{"compound": "Cd3Zn5S5Se3", "space_group": "P1", "system": "neutral S-on-Se antisite (next to 3 Cd and 1 Zn), 32-atom cell, from the pure elements", "method": "r2SCAN", "formation enthalpy [eV]": -0.31}
{"compound": "Ti₂NbPd", "space_group": "P4/mmm", "system": "Nb(Ti)⁰, 32-atom cell", "method": "r2SCAN", "DOS within ~0.4 eV of EF [states/eV per atom]": 0.912}